* IrGe13Si17P [Pm]: r²SCAN mean Ir Bader volume 29.1 Å^3, mean Ge Bader volume 22.5 Å^3, mean Si Bader volume 19.1 Å^3, mean P Bader volume 23.0 Å^3
* C$_{7}$H$_{7}$ClO$_{2}$S [P2$_{1}$/c]: r²SCAN+rVV10 mean C Bader volume 8.9 Å^3, mean H Bader volume 5.9 Å^3, mean O Bader volume 13.3 Å^3, mean S Bader volume 27.8 Å^3, mean Cl Bader volume 30.2 Å^3
* Ag$_{4}$Ca$_{2}$Ga$_{3}$Mg [P-4m2]: r²SCAN mean Ca Bader volume 15.1 Å^3, mean Mg Bader volume 7.5 Å^3, mean Ag Bader volume 26.7 Å^3, mean Ga Bader volume 22.0 Å^3
* Br$_{4}$HgNa$_{4}$ [I4/m]: r²SCAN+rVV10 mean Na Bader volume 9.6 Å^3, mean Hg Bader volume 49.1 Å^3, mean Br Bader volume 44.3 Å^3
* CoIn$_{8}$Tm$_{2}$ [P4/mmm]: r²SCAN mean Tm Bader volume 17.2 Å^3, mean Co Bader volume 15.7 Å^3, mean In Bader volume 24.6 Å^3
* Ba2PrInSe5 [Cmc21]: r²SCAN+rVV10 mean Ba Bader volume 27.2 Å^3, mean Pr Bader volume 20.8 Å^3, mean In Bader volume 20.2 Å^3, mean Se Bader volume 36.0 Å^3
* CaO$_{6}$PtY$_{2}$ [P2$_{1}$/c]: r²SCAN mean Ca Bader volume 10.7 Å^3, mean Y Bader volume 12.7 Å^3, mean Pt Bader volume 12.3 Å^3, mean O Bader volume 13.0 Å^3
* Eu$_{2}$I$_{5}$Rb [P2$_{1}$/c]: r²SCAN+rVV10 mean Rb Bader volume 29.3 Å^3, mean Eu Bader volume 22.3 Å^3, mean I Bader volume 48.0 Å^3
* GaMnNi$_{4}$ [C2/m]: r²SCAN mean Mn Bader volume 10.2 Å^3, mean Ni Bader volume 11.6 Å^3, mean Ga Bader volume 11.6 Å^3
* GaNb$_{2}$Te$_{4}$ [P2$_{1}$/c]: r²SCAN+rVV10 mean Ga Bader volume 16.4 Å^3, mean Nb Bader volume 15.1 Å^3, mean Te Bader volume 34.6 Å^3
* BiCuHfS4 [Imma]: r²SCAN mean Bi Bader volume 20.6 Å^3, mean Cu Bader volume 15.4 Å^3, mean Hf Bader volume 12.6 Å^3, mean S Bader volume 26.6 Å^3
* CsF$_{6}$KPb [P312]: r²SCAN mean Cs Bader volume 38.2 Å^3, mean K Bader volume 20.0 Å^3, mean Pb Bader volume 13.2 Å^3, mean F Bader volume 18.4 Å^3
* Al$_{8}$Au$_{4}$CaSi [P4mm]: r²SCAN mean Ca Bader volume 14.1 Å^3, mean Au Bader volume 37.5 Å^3, mean Al Bader volume 8.1 Å^3, mean Si Bader volume 30.3 Å^3
* Al$_{3}$Au$_{6}$Ca [P1]: r²SCAN mean Ca Bader volume 13.7 Å^3, mean Au Bader volume 26.0 Å^3, mean Al Bader volume 7.5 Å^3
* Sc2V2Ge2N [I4/mmm]: r²SCAN mean Sc Bader volume 11.4 Å^3, mean V Bader volume 10.5 Å^3, mean Ge Bader volume 27.9 Å^3, mean N Bader volume 10.6 Å^3
* Mg$_{2}$O$_{6}$SbV [R3]: r²SCAN mean Mg Bader volume 4.7 Å^3, mean V Bader volume 8.0 Å^3, mean Sb Bader volume 9.1 Å^3, mean O Bader volume 13.2 Å^3
* Ge$_{2}$IrLaPd [P4/nmm]: r²SCAN mean La Bader volume 20.9 Å^3, mean Ir Bader volume 21.2 Å^3, mean Pd Bader volume 20.2 Å^3, mean Ge Bader volume 16.3 Å^3
* AgAu$_{2}$ [I4$_{1}$/amd]: r²SCAN mean Ag Bader volume 15.4 Å^3, mean Au Bader volume 18.4 Å^3
* Se$_{5}$Sn$_{6}$Te [C2/m]: r²SCAN+rVV10 mean Sn Bader volume 23.9 Å^3, mean Te Bader volume 35.9 Å^3, mean Se Bader volume 30.3 Å^3
* BaZnGe [P-6m2]: r²SCAN mean Ba Bader volume 28.9 Å^3, mean Zn Bader volume 21.7 Å^3, mean Ge Bader volume 31.8 Å^3
* InSn$_{2}$Y [I4/mmm]: r²SCAN mean Y Bader volume 17.3 Å^3, mean In Bader volume 25.9 Å^3, mean Sn Bader volume 29.2 Å^3
* SrIrZn3 [P4/nmm]: r²SCAN mean Sr Bader volume 19.7 Å^3, mean Ir Bader volume 27.6 Å^3, mean Zn Bader volume 18.8 Å^3
* BaSc$_{2}$Te$_{4}$ [Pnma]: r²SCAN+rVV10 mean Ba Bader volume 27.6 Å^3, mean Sc Bader volume 12.0 Å^3, mean Te Bader volume 42.8 Å^3
* C12H16N6O2 [C2/c]: r²SCAN+rVV10 mean C Bader volume 7.9 Å^3, mean H Bader volume 5.7 Å^3, mean O Bader volume 13.2 Å^3, mean N Bader volume 16.5 Å^3